Computed values

crystal; symmetry; case; measured; functional; remark; result
rock salt indium nitride; Fm-3m, No. 225; -2.4% biaxial strain parallel to (110), zero out-of-plane strain; -; PET-OMAD-S (machine-learned potential); -; lowest zone-center optical phonon frequency (negative if imaginary) 320.3 cm^-1
SrCa3S4; P4/mmm, No. 123; uniaxial [110] strain of -1.5%; -; BEEF-vdW; without LO-TO splitting; highest-frequency Γ mode without LO–TO splitting 279 cm^-1
In3AlP3As; Amm2, No. 38; -; -; HSE06 hybrid DFT; -; heat of formation -0.42 eV/atom
Ti4PdInC2; P-6m2, No. 187; -; -; PET-OMAD-S (machine-learned potential); -; heat of formation -0.76 eV/atom
tetragonal hafnium oxide; -; uniaxial [110] strain of +1%; unstrained HfO2 (phase not stated): smallest direct gap 5.9 eV; HSE06 hybrid DFT; -; computed smallest direct gap 6.344 eV
ScHfAl; P4/nmm; -; -; PET-OMat-S (machine-learned potential); -; lowest zone-center optical phonon frequency (negative if imaginary) 70.63 cm^-1
Al4PAs2Sb; I-42m; -; -; WC; -; computed smallest direct gap 1.136 eV
Ba2SrAu; P4/mmm, No. 123; -; -; PET-MAD-S 1.6 (machine-learned potential); -; lowest zone-center optical phonon frequency (negative if imaginary) 43.84 cm^-1
LaWN3 (lanthanum tungsten nitride); P21/m, No. 11; -; -; HSE06 hybrid DFT; doubtful: it includes the strain energy of another functional's geometry; heat of formation -1.02 eV/atom
CaPd2Au4; I4/mmm; -; -; GGA-PBEsol; -; "lowest zone-center optical phonon frequency (negative if imaginary) 46.85 cm^-1; phonon-limited basal-plane resistivity at 300 K 8.696 uOhm cm; phonon-induced electrical resistivity in the c direction at 300 K 16.87 uOhm cm; total EPC strength λ 0.167; electron mean free path (EMFP) at 300 K 19.55 nm"
CsBC; P-6m2; -; -; PET-OMAD-S (machine-learned potential); -; heat of formation 0.62 eV/atom
Pb3Sn3SeS5; Cm; +1.5% biaxial strain in the (100) plane, other dimensions held; -; r2SCAN meta-GGA; -; lowest zone-center optical phonon frequency (negative if imaginary) 36.59 cm^-1
ZrMoN2; P-6, No. 174; -; -; PET-OMAD-S (machine-learned potential); -; bulk modulus B 266 GPa
LaTaO4 (lanthanum tantalate); I41/a, No. 88; under biaxial strain of +2.4% in the (001) plane; -; SCAN+rVV10; -; computed energy band gap 5.07 eV
beta-Ga2O3; C2/m; -; formation enthalpy -260.3 kcal/mol (β, 298 K); HSE06 hybrid DFT; doubtful: it includes the strain energy of another functional's geometry; heat of formation -1.96 eV/atom
Ga4AlAs5; I-4m2; -; -; GFN1-xTB (tight binding); -; bulk modulus B 56 GPa